First-principles data

1. ordered Mg0.5Hg0.5Te in I-42d, tetragonal: r2SCAN+rVV10 rigidity modulus 13 GPa, elastic modulus (E) 35 GPa